| Formula | Space group | Functional | Density of states at the Fermi energy [per eV per atom] |
|---|---|---|---|
| CrTe5 | P2/m | r2SCAN+rVV10 | 0.22 |